Simulation summary

crystal; symmetry; system; functional; remark; result
CH7P7O4; Pc; -; DFT-LDA; -; calculated energy band gap 1.2 eV
Nb12As3P; Fm-3; -; PET-MAD-S 1.6 (machine-learned potential); without LO-TO splitting; highest Γ-point phonon frequency 264 cm^-1
Ba3Ge2Si2; Immm; -; DFT (r2SCAN); -; longest Ge–neighbour distance in the first coordination sphere 2.495 angstrom
Al4CuPtCaSr; P1; -; hybrid DFT (HSE06); -; calculated energy band gap 0.0 eV
Ti3Sr2BaO9; P-3m1; -; hybrid DFT (HSE06); -; calculated energy band gap 3.3 eV
Sn4LiKCl10; I422; P = 3 GPa; HSE06@PBE; -; calculated direct band gap 3.619 eV
CsAuTeSe2; C2/c; -; HSE12; -; calculated direct band gap 2.467 eV
SbInO3; Cm; -; hybrid DFT (HSE06); -; "calculated direct band gap 4.970 eV; median optical transition energy 8.651 eV"